Calculated properties

- A15 V3Si [Pm-3n], -0.8% [111] uniaxial strain: MACE-MPA-0 (machine-learned potential) lowest optical phonon at the zone centre (negative if imaginary) 129.7 cm⁻¹
- Mg3BN3 [P63/m]: GGA-PBEsol lowest optical phonon at the zone centre (negative if imaginary) 233.3 cm⁻¹, mean electronic relative permittivity 5.307, long-wavelength refractive index (mean over directions) 2.304, birefringence (extraordinary less ordinary index) -0.284